First-principles data

At the r²SCAN level, BaDy₂PdO₅ (space group P4/mbm, No. 127) shows a Ba 5p orbital occupancy per atom of 5.9, a mean energy of the filled barium 5p states measured from the valence band edge of -11.45 eV, a Dy 5d orbital occupancy per atom of 1.3, a mean energy of the filled dysprosium 5d states measured from the valence band edge of -3.07 eV, a Pd 4d orbital occupancy per atom of 8.6 and a mean energy of the filled palladium 4d states measured from the valence band edge of -2.46 eV.

At the r²SCAN level, Mg₂Au₅Al (space group Pbam, No. 55) shows an Au 5d orbital occupancy per atom of 9.7, a band center ε_5d − E_F of occupied Au states of -5.16 eV, an Al 3p orbital occupancy per atom of 2.8 and a band center ε_3p − E_F of occupied Al states of -4.45 eV.

According to r²SCAN, Pd₆SnTe (space group P4/mmm, No. 123) has a Te 5s orbital occupancy per atom of 1.8, a band center ε_5s − E_F of occupied Te states of -12.33 eV, a Te 5p orbital occupancy per atom of 3.9 and a band center ε_5p − E_F of occupied Te states of -5.15 eV.

According to r²SCAN+rVV10, C9H12CuN4O6 (space group P-1) has a N 2p orbital occupancy per atom of 3.4, a mean energy of the filled nitrogen 2p states measured from the valence band edge of -5.54 eV, a H 1s orbital occupancy per atom of 0.6 and a mean energy of the filled hydrogen 1s states measured from the valence band edge of -6.95 eV.